PBEsol run on MgZn3Si2S8 (R-3m) finished: CBM effective mass = 0.18 mₑ
HSE06 run on GaAlPSb (Pmc21) finished: CBM effective mass = 0.19 mₑ